rhombohedral barium titanium oxide, Mo_Ti
functional: r2SCAN
nearest-neighbour Mo–O distance, charge state +1: 1.89 angstrom
Mo displacement from the ideal lattice site, charge state +1: 0.12 angstrom
nearest-neighbour Mo–O distance, charge state 0: 1.99 angstrom
Mo displacement from the ideal lattice site, charge state 0: 0.13 angstrom
nearest-neighbour Mo–O distance, charge state -1: 2.08 angstrom
Mo displacement from the ideal lattice site, charge state -1: 0.13 angstrom